First-principles data

ScNiP (Pnma, #62) was studied in r2SCAN meta-GGA, where its ρ$_{calc}$ equals 5.39 g/cc, its energy relative to competing phases equals -68 meV per atom, its cohesive energy of the solid equals 5.30 eV/atom and its DOS at E$_F$ equals 0.05 per eV per atom.
Within r2SCAN+rVV10, GeIBr (Pnma, #62) is found to have a formation energy per atom of -0.42 eV/atom.
Within DFT (PBEsol), Sr$_2$AlSi$_2$ (I4/mmm, #139) is found to have a computed band-gap energy of 0.00 eV.
Ba$_4$Ti$_3$SnO$_{12}$ (R3m, #160) was studied in at 0 K, r2SCAN+rVV10, where its max. clamped EO coefficient r$_{ij}$ equals 15.79 pm/V, its constant-strain EO figure of merit n³r in the most favorable direction equals 169.2 pm/V and its maximum ratio of clamped n³r to the dielectric constant in the field direction equals 6.63 pm/V.
Within r2SCAN+rVV10, Tl$_2$SrCl$_4$ (Amm2, #38) is found to have a ρ$_{calc}$ of 5.11 g/cc and a cohesive energy of the solid of 3.57 eV/atom.
Sn$_3$Sb$_2$Te$_3$ (P4/mmm, #123) was studied in DFT (PBE), where its ρ$_{calc}$ equals 6.37 g/cc, its energy relative to competing phases equals 48 meV per atom, its cohesive energy of the solid equals 2.94 eV/atom and its DOS at E$_F$ equals 0.10 per eV per atom.
RbZn$_2$PPo (I4mm, #107) was studied in r2SCAN meta-GGA, where its computed band-gap energy equals 1.01 eV.
Within DD-RSH-CAM with spin-orbit coupling, Sr$_3$Au$_2$O$_6$ (Pmmm, #47) is found to have a computed band-gap energy of 4.99 eV.